Calculated properties

| Crystal | Case | Method | Remark | Charge state stable throughout the band gap of Si0.5Ge0.5 [e] |
|---|---|---|---|---|
| a Si dangling bond (backed by one Ge, one O and one Si) with B in place of the Si near the interface of HfO2/SiO2 on Si0.5Ge0.5(001) strained to Si | 0.6 Å into the Si0.5Ge0.5 from interface 1, the upper (001) face of Si0.5Ge0.5 against SiO2 | HISS | one site in one model; shallow levels aren't counted | 0.00 |
| Ge dangling bond (backed by two Si and one Ge) with Sb in place of the Ge near the interface of SiO2 on relaxed Si0.5Ge0.5(001) | at a depth of 0.9 Å in the Si0.5Ge0.5 from interface 1 | DFT (r2SCAN) | one site in one model; shallow levels aren't counted | 0.00 |